Simulation summary

an isolated pair of neutral Mg and Tc atoms, lowest electronic state found, relative to the separate atoms by scalar-relativistic MP2 (remark: not checked against measurements; less sure, as one determinant describes the pair poorly) → two-body interaction energy at 0.7 Å separation 340.9 eV, two-body interaction energy at 0.9 Å separation 143.7 eV
pair of neutral O and Zr atoms in vacuum, ΔE = E_pair − ΣE_atom, lowest electronic state identified by scalar-relativistic Hartree-Fock (remark: not checked against measurements) → two-body interaction energy at 1 Å separation 38.67 eV, two-body interaction energy at 1.1 Å separation 20.61 eV, two-body interaction energy at 1.2 Å separation 9.874 eV, two-body interaction energy at 1.3 Å separation 3.350 eV, two-body interaction energy at 1.4 Å separation -0.601 eV, two-body interaction energy at 1.5 Å separation -2.872 eV
an isolated pair of neutral Mn and In atoms, lowest electronic state found, relative to the separate atoms by scalar-relativistic MP2 (remark: not checked against measurements) → two-body interaction energy at 0.7 Å separation 596.4 eV, two-body interaction energy at 0.8 Å separation 359.6 eV, two-body interaction energy at 0.9 Å separation 229.6 eV, two-body interaction energy at 1 Å separation 151.1 eV, two-body interaction energy at 1.1 Å separation 99.37 eV, two-body interaction energy at 1.2 Å separation 64.18 eV
pair of neutral N and I atoms in vacuum, ΔE = E_pair − ΣE_atom, lowest electronic state identified by scalar-relativistic MP2 (remark: not checked against measurements) → two-body interaction energy at 0.7 Å separation 267.5 eV, two-body interaction energy at 0.8 Å separation 169.5 eV, two-body interaction energy at 0.9 Å separation 110.2 eV, two-body interaction energy at 1 Å separation 69.27 eV, two-body interaction energy at 1.1 Å separation 42.09 eV, two-body interaction energy at 1.2 Å separation 24.53 eV
pair of neutral Sr and Te atoms in vacuum, ΔE = E_pair − ΣE_atom, lowest electronic state identified by scalar-relativistic LDA (remark: not checked against measurements) → two-body interaction energy at 1.3 Å separation 79.35 eV, two-body interaction energy at 1.4 Å separation 54.71 eV, two-body interaction energy at 1.5 Å separation 37.49 eV, two-body interaction energy at 1.6 Å separation 25.73 eV, two-body interaction energy at 1.8 Å separation 11.48 eV, two-body interaction energy at 2 Å separation 3.641 eV
pair of neutral O and Nb atoms in vacuum, ΔE = E_pair − ΣE_atom, lowest electronic state identified by scalar-relativistic CCSD(T) (remark: not checked against measurements) → two-body interaction energy at 0.7 Å separation 216.2 eV, two-body interaction energy at 0.8 Å separation 119.1 eV, two-body interaction energy at 0.9 Å separation 64.83 eV, two-body interaction energy at 1 Å separation 34.29 eV, two-body interaction energy at 1.1 Å separation 16.58 eV, two-body interaction energy at 1.2 Å separation 5.954 eV
pair of neutral In and Bi atoms in vacuum, ΔE = E_pair − ΣE_atom, lowest electronic state identified by scalar-relativistic CCSD(T) (remark: not checked against measurements) → two-body interaction energy at 0.9 Å separation 565.4 eV, two-body interaction energy at 1 Å separation 360.0 eV, two-body interaction energy at 1.1 Å separation 229.7 eV
pair of neutral He and O atoms in vacuum, ΔE = E_pair − ΣE_atom, lowest electronic state identified by scalar-relativistic LDA (remark: not checked against measurements) → two-body interaction energy at 1.2 Å separation 1.373 eV, two-body interaction energy at 1.3 Å separation 1.527 eV, two-body interaction energy at 1.4 Å separation 1.035 eV, two-body interaction energy at 1.5 Å separation 0.632 eV, two-body interaction energy at 1.6 Å separation 0.371 eV, two-body interaction energy at 1.8 Å separation 0.101 eV
pair of neutral P and Cr atoms in vacuum, ΔE = E_pair − ΣE_atom, lowest electronic state identified by scalar-relativistic LDA (remark: not checked against measurements) → two-body interaction energy at 1.8 Å separation -2.747 eV, two-body interaction energy at 2 Å separation -3.433 eV
an isolated pair of neutral P and Sr atoms, lowest electronic state found, relative to the separate atoms by scalar-relativistic LDA (remark: not checked against measurements) → two-body interaction energy at 0.5 Å separation 1137.8 eV, two-body interaction energy at 0.6 Å separation 640.2 eV, two-body interaction energy at 0.7 Å separation 393.3 eV, two-body interaction energy at 0.8 Å separation 258.6 eV, two-body interaction energy at 0.9 Å separation 174.3 eV, two-body interaction energy at 1 Å separation 116.6 eV
an isolated pair of neutral Rb and Ru atoms, lowest electronic state found, relative to the separate atoms by scalar-relativistic Hartree-Fock (remark: not checked against measurements) → two-body interaction energy at 2.2 Å separation 2.719 eV, two-body interaction energy at 2.4 Å separation 1.615 eV, two-body interaction energy at 2.6 Å separation 0.970 eV
pair of neutral Se and Hg atoms in vacuum, ΔE = E_pair − ΣE_atom, lowest electronic state identified by scalar-relativistic CCSD(T) (remark: not checked against measurements) → two-body interaction energy at 1.1 Å separation 142.4 eV, two-body interaction energy at 1.2 Å separation 90.04 eV, two-body interaction energy at 1.3 Å separation 57.45 eV, two-body interaction energy at 1.4 Å separation 36.75 eV, two-body interaction energy at 1.5 Å separation 23.38 eV, two-body interaction energy at 1.6 Å separation 14.67 eV
an isolated pair of neutral Cr and Fe atoms, lowest electronic state found, relative to the separate atoms by scalar-relativistic ωB97M-V (remark: not checked against measurements) → two-body interaction energy at 1.8 Å separation 1.085 eV, two-body interaction energy at 2 Å separation 0.085 eV
pair of neutral V and Pb atoms in vacuum, ΔE = E_pair − ΣE_atom, lowest electronic state identified by scalar-relativistic LDA (remark: not checked against measurements; lacks spin-orbit coupling, which matters here) → two-body interaction energy at 1.6 Å separation 13.96 eV, two-body interaction energy at 1.8 Å separation 4.666 eV, two-body interaction energy at 2 Å separation 0.319 eV, two-body interaction energy at 2.2 Å separation -1.443 eV, two-body interaction energy at 2.4 Å separation -2.445 eV
pair of neutral Xe and Lu atoms in vacuum, ΔE = E_pair − ΣE_atom, lowest electronic state identified by scalar-relativistic MP2 (remark: not checked against measurements) → two-body interaction energy at 1.3 Å separation 94.00 eV, two-body interaction energy at 1.4 Å separation 65.70 eV, two-body interaction energy at 1.5 Å separation 46.33 eV, two-body interaction energy at 1.6 Å separation 32.60 eV, two-body interaction energy at 1.8 Å separation 16.62 eV, two-body interaction energy at 2 Å separation 8.595 eV
pair of neutral Ar and Rb atoms in vacuum, ΔE = E_pair − ΣE_atom, lowest electronic state identified by scalar-relativistic MP2 (remark: not checked against measurements) → two-body interaction energy at 1.5 Å separation 27.62 eV, two-body interaction energy at 1.6 Å separation 20.32 eV, two-body interaction energy at 1.8 Å separation 10.84 eV, two-body interaction energy at 2 Å separation 5.638 eV, two-body interaction energy at 2.2 Å separation 2.868 eV, two-body interaction energy at 2.4 Å separation 1.438 eV